DFT results

crystal & space group & case & experimental value & method & remark & result \\
\hline
Zr3Ta3N & Fd-3m & - & - & DFT-LDA & - & average volume per atom 17 Å^3/atom \\
(100) Fe3Sn7 surface & Im-3m & - & - & r2SCAN meta-GGA & on (100), C next to Fe, O to Sn & r2SCAN CO2* dissociation barrier 0.69 eV; r2SCAN E_act for surface dissociation of CO2 (gas-phase initial state) 0.594 eV; ETS(CO2 dissociation, r²SCAN) 0.59 eV \\
K2Nb3Cl9 & C2/m & - & - & r2SCAN+rVV10 & - & formation energy per atom -1.8 eV atom⁻¹ \\
(110) TiTa2Mo surface & F-43m & slab: large & - & r2SCAN meta-GGA & - & ΔE_O* (r2SCAN) -2.924 eV \\
SeOF2 & P21 & - & - & r2SCAN+rVV10 & - & formation energy per atom -1.4 eV atom⁻¹ \\
K2Pb2Te3 & Pnma & neutral Te vacancy (VTe) & - & r2SCAN+rVV10 & - & net moment change per monovacancy (ΔM_vac) 0.00 μ_B \\
NiPd & R-3m & - & - & r2SCAN meta-GGA & - & calculated band gap 0.0 eV \\
(112) beta-silver orthovanadate surface & - & - & - & r2SCAN meta-GGA & - & surface formation energy 0.4 J m-2 \\
K2CuNbSe4 & Fddd & - & - & r2SCAN meta-GGA & - & static permittivity εs in the screened Coulomb potential of a point charge 8.5 \\
(101) stannite-type CuZn2InS4 surface & - & - & - & r2SCAN+rVV10 & - & surface formation energy 0.8 J m-2 \\
CrIrO4 & Cmmm & - & - & r2SCAN meta-GGA & - & average volume per atom 10 Å^3/atom \\
LaAl3Ge3 & R-3 & - & - & r2SCAN+rVV10 & - & γ (most stable face and termination) 0.94 J m-2 \\
EuGeBr & P-3m1 & - & - & r2SCAN+rVV10 & - & barrier height for layer gliding 1.19 meV/Å² \\
YZrNi8B2 & P6/mmm & - & - & r2SCAN meta-GGA & - & shear elastic modulus 87 GPa; E 226 GPa \\
RhPtBeZn & F-43m & (110) surface & - & r2SCAN meta-GGA & - & work function φ 4.8 eV \\
scandia (Sc2O3) & R-3 & NSP calculation & Sc2O3 (Ia-3): formation enthalpy = -455.4 kcal/mol (298 K) & r2SCAN+rVV10 & - & formation energy per atom -3.9 eV atom⁻¹ \\